DFT results

formula & symmetry & system & method & remark & result \\
\hline
LiSnAs & R$\bar{3}$m, rhombohedral & -3% biaxial strain in (10$\bar{1}$0), no Poisson relaxation & PET-OMAD-S (machine-learned potential) & - & E(ε) − E(0) 12.04 meV atom⁻¹; direction-averaged in-plane stress σ$_{ip}$ (positive for tension) -3.125 GPa \\
RbPtO$_6$Cl & P312, trigonal & uniaxially strained by -0.5% along [0001] & optB88-vdW & - & E(ε) − E(0) 0.072 meV atom⁻¹; σ$_{uniaxial}$ (tensile > 0) -0.317 GPa \\
CsZnBiF$_6$ & P312, trigonal & -1.5% biaxial strain in (10$\bar{1}$0), no Poisson relaxation & r2SCAN meta-GGA & - & E(ε) − E(0) 1.710 meV atom⁻¹; direction-averaged in-plane stress σ$_{ip}$ (positive for tension) -0.903 GPa \\
ordered In$_{0.25}$Ga$_{0.25}$Al$_{0.5}$N & R$\bar{3}$m & (0001) in-plane biaxial strain of -1% & r2SCAN meta-GGA & - & E(ε) − E(0) 3.903 meV atom⁻¹; direction-averaged in-plane stress σ$_{ip}$ (positive for tension) -6.349 GPa \\
LiIn$_2$SbTe$_2$ & I$\bar{4}$m2, tetragonal & (110) plane strained biaxially by -0.75% & TM & - & E(ε) − E(0) 0.511 meV atom⁻¹; direction-averaged in-plane stress σ$_{ip}$ (positive for tension) -0.281 GPa \\
GaAl$_2$N$_3$ & Imm2, orthorhombic & +1.5% uniaxial deformation along [001], cell otherwise fixed & r2SCAN meta-GGA & - & E(ε) − E(0) 2.084 meV atom⁻¹; σ$_{uniaxial}$ (tensile > 0) 4.445 GPa \\
ZrTi2SnS8 & P2/m & -0.75% biaxial strain in the (001) plane & r2SCAN+D3(BJ) & - & E(ε) − E(0) 1.244 meV atom⁻¹; direction-averaged in-plane stress σ$_{ip}$ (positive for tension) -1.273 GPa \\
Br$_2$ICl & C2/m, monoclinic & (001) plane strained biaxially by -1.5% & rVV10 & doubtful: it relaxed to a cell whose proportions differ from the given one's by over 8% & E(ε) − E(0) 0.842 meV atom⁻¹; direction-averaged in-plane stress σ$_{ip}$ (positive for tension) -0.279 GPa \\
CaMg$_2$Sb$_2$ & P$\bar{3}$m1, trigonal & uniaxially strained by +1% along [11$\bar{2}$0] & BLYP & - & E(ε) − E(0) 0.612 meV atom⁻¹; σ$_{uniaxial}$ (tensile > 0) 0.654 GPa \\
L10 AuCu & P4/mmm & +2% uniaxial strain along [110] & PET-OMat-S (machine-learned potential) & - & E(ε) − E(0) 0.881 meV atom⁻¹; σ$_{uniaxial}$ (tensile > 0) 0.885 GPa \\
Cd$_3$Se$_2$Te & P3m1, trigonal & (0001) plane strained biaxially by +3% & bond-order (force field) & - & E(ε) − E(0) 12.93 meV atom⁻¹; direction-averaged in-plane stress σ$_{ip}$ (positive for tension) 2.304 GPa \\
dolomite CaMgC$_2$O$_6$ & - & uniaxially strained by +1% along [0001] & vdW-DF3-opt1 & - & E(ε) − E(0) 0.229 meV atom⁻¹; σ$_{uniaxial}$ (tensile > 0) 0.849 GPa \\
Y$_2$BiO$_2$ & I4/mmm, tetragonal & uniaxially strained by +1.5% along [100] & HISS & doubtful & E(ε) − E(0) 0.595 meV atom⁻¹ \\
greenockite (CdS) & - & uniaxially strained by +3% along [0001] & PET-OMAD-S (machine-learned potential) & - & E(ε) − E(0) 4.530 meV atom⁻¹; σ$_{uniaxial}$ (tensile > 0) 2.028 GPa \\
In$_5$As$_3$SO$_2$ & Pmm2, orthorhombic & uniaxially strained by +1.6% along [100] & r2SCAN+rVV10 & - & E(ε) − E(0) 1.575 meV atom⁻¹; σ$_{uniaxial}$ (tensile > 0) 1.218 GPa \\
Ba2ZrTiO6 & Fm-3m & +0.75% uniaxial strain along [111] & rigid-ion Morse (force field) & - & E(ε) − E(0) 0.623 meV atom⁻¹; σ$_{uniaxial}$ (tensile > 0) 1.945 GPa \\
Sc$_2$Zr$_2$FeRuCo$_2$ & I4mm, tetragonal & (001) plane strained biaxially by +2.4% & PET-OMat-S (machine-learned potential) & - & E(ε) − E(0) 15.94 meV atom⁻¹; direction-averaged in-plane stress σ$_{ip}$ (positive for tension) 6.463 GPa \\
Cd$_3$ZnTe$_3$S & Pmm2, orthorhombic & uniaxially strained by +1% along [001] & Stillinger-Weber (force field) & - & E(ε) − E(0) 0.443 meV atom⁻¹; σ$_{uniaxial}$ (tensile > 0) 0.475 GPa \\
WMnNiAl & F$\bar{4}$3m, cubic & shear strain of +3% between the [001] and [110] directions & PET-OMat-S (machine-learned potential) & - & E(ε) − E(0) 3.746 meV atom⁻¹; shear stress component 3.112 GPa \\
In$_2$Ga$_3$As$_4$Sb & R3m, rhombohedral & (0001) plane strained biaxially by +1% & r2SCAN meta-GGA & - & E(ε) − E(0) 2.006 meV atom⁻¹; direction-averaged in-plane stress σ$_{ip}$ (positive for tension) 1.208 GPa \\
CuAu-I ordered In$_{0.5}$Ga$_{0.5}$As & P$\bar{4}$m2, tetragonal & uniaxially strained by +2% along [001] & r2SCAN meta-GGA & - & E(ε) − E(0) 2.190 meV atom⁻¹; σ$_{uniaxial}$ (tensile > 0) 1.426 GPa \\
GaAl$_3$AsSb$_3$ & P3m1, trigonal & uniaxially strained by +1.2% along [0001] & PET-OMAD-S (machine-learned potential) & - & E(ε) − E(0) 1.263 meV atom⁻¹; σ$_{uniaxial}$ (tensile > 0) 1.225 GPa \\
2H-WSe$_2$ & - & uniaxially strained by -1% along [0001] & r2SCAN+D3(BJ) & - & E(ε) − E(0) 0.410 meV atom⁻¹; σ$_{uniaxial}$ (tensile > 0) -0.568 GPa \\
La$_4$N$_2$S$_3$ & C2/c, monoclinic & uniaxially strained by -3% along [010] & DFT (PBEsol) & - & E(ε) − E(0) 7.511 meV atom⁻¹; σ$_{uniaxial}$ (tensile > 0) -3.293 GPa \\